Simulation summary

Within DFT-r2SCAN, AgMg2Ac [Cmcm] is found to have a heat of formation of -0.2 eV atom⁻¹.
C20H18N8NiS4 [P-1] was studied in r2SCAN+rVV10, where its heat of formation equals 0.1 eV atom⁻¹.
Rb3Sc2PaS6 [C2/m] was studied in r2SCAN+rVV10, where its heat of formation equals -1.9 eV atom⁻¹.
ThBaN2 [P63/mmc] was studied in DFT-r2SCAN, where its heat of formation equals -1.4 eV atom⁻¹.